tetragonal TiZrSn<sub>2</sub>Sb<sub>2</sub> (P4mm) was studied in vdW-DF3-opt1 (remark: doubtful: it includes the strain energy of another functional's geometry), where its enthalpy of formation equals -0.41 eV per atom. orthorhombic BAl<sub>2</sub>InN<sub>3</sub>P (Amm2) was studied in r2SCAN+rVV10, where its enthalpy of formation equals -0.83 eV per atom. LuSc3In2N6 (P3m1) was studied in r²SCAN, where its enthalpy of formation equals -1.42 eV per atom. tetragonal Rh<sub>2</sub>ZnGe (P4/mmm) was studied in PET-MAD-S 1.6 (machine-learned potential), where its enthalpy of formation equals -0.52 eV per atom.